DFT results

PBEsol ΔSCF on r2SCAN+rVV10 geometries run on HfO2(-111) (monoclinic, hydroxylated, 2.3 terminal OH nm⁻² + 2.3 bridging OH nm⁻²), surface Hf atom (bonded to 6 O, and to N of the adsorbate; 1.7 Å below the adsorbate-free surface's top heavy atom) beside intact adsorbed NH, coverage 0.76 per nm² (remark: its lab check passed, but had no case like this; its calibration, in a metal, may not carry over; less sure for a transition metal in a compound) finished: core-level Hf 4f7/2 binding energy (from the vacuum level of the adsorbate-free surface, calibrated to one measured line) = 20.88 eV
r²SCAN run on In vacancy near where Al2O3 meets the cation-terminated (001) face of In0.5Ga0.5As, 9.3 Å into the In0.5Ga0.5As from interface 2, the lower cation-terminated (001) face of In0.5Ga0.5As against Al2O3, at a site bonded to 4 As (remark: one site in one model; shallow levels aren't counted; the defect moves or rebonds away from this site) finished: stable charge with the Fermi level at the VBM of In0.5Ga0.5As = 1 e, stable charge with the Fermi level at the CBM of In0.5Ga0.5As = -2 e
ωB97M-V//r2SCAN+rVV10 run on fluorinated m-ZrO2(-111), F areal density 18.0 × 10¹⁴ cm⁻², reaction Zr* + 4 F* + 4 HI(g) → Zr vacancy + ZrI4(g) + 4 HF(g) at a top Zr atom (originally bonded to 6 F; already out on the surface, 6.4 Å from its lattice site), in a rebuilt form of the surface, 1.33 nm² cell (remark: r2SCAN+rVV10 missed its lab check on which materials etch; the surface has many rebuilt forms, and lower ones may exist; the surface is metastable, as it has a lower form) finished: overall reaction energy per atom removed = 3.92 eV
PBEsol (partly with r2SCAN force constants) + T-matrix and Boltzmann transport run on corundum-type Ga2O3, substitutional N impurity at the O site (N_O), charge +5, N relaxed off the site, like an interstitial beside a vacancy, no free-carrier scattering, 1e20 defects/cm³ (remark: the same calculation in r2SCAN missed its lab check on dopants that give free carriers; the defect's scattering is probably a little low) finished: mean phonon-defect scattering rate (1.5 THz) = 24 ns⁻¹, mean phonon-defect scattering rate (2 THz) = 94 ns⁻¹, mean phonon-defect scattering rate (3 THz) = 390 ns⁻¹, mean phonon-defect scattering rate (4 THz) = 240 ns⁻¹, mean phonon-defect scattering rate (6 THz) = 250 ns⁻¹, mean phonon-defect scattering rate (8 THz) = 270 ns⁻¹
PBEsol + non-self-consistent spin-orbit coupling on rescaled r2SCAN geometries run on HfN (Fm-3m), free-standing 0.45 nm thick (100) film, 2 atomic layers, 300 K, current along [001] (remark: not checked against measurements) finished: ballistic conductance per width (Fermi level shifted by -0.2 eV) = 6.74 G₀/nm, ballistic conductance per width (Fermi level shifted by -0.1 eV) = 7.18 G₀/nm, ballistic conductance per width (Fermi level shifted by +0.1 eV) = 7.09 G₀/nm, ballistic conductance per width (Fermi level shifted by +0.2 eV) = 6.89 G₀/nm
rev-vdW-DF2 with HSE06 band edges run on Al7BN8 (Cm), Pd on Al's site, an ordered alloy, on the 4b site with 4 N neighbours at a mean 1.90 Å, with the pure elements as reservoirs (remark: not checked against measurements) finished: formation energy with Fermi level in mid gap = 6.45 eV, most stable charge with Fermi level in mid gap = 0.00 e
r2SCAN+rVV10 on rescaled r2SCAN geometries run on Hf (#194), Cl interstitial defect (Cl_i), most stable site, Cl next to 6 Hf, Cl taken from Cl2 gas (remark: not checked against measurements) finished: solution energy (without zero-point energy) = -0.96 eV, solution energy (with zero-point energy from r2SCAN) = -0.91 eV
HSE run on ZrSiO4 (I41/amd), vacancy of Zr, net spin 0 μB at charge 0 and 1 μB at charge -1, in a metastable form at charge -1 (remark: one charge is never the lowest (negative U)) finished: transition level above valence band (0/-1) = 2.16 eV, transition level below conduction band (0/-1) = 4.30 eV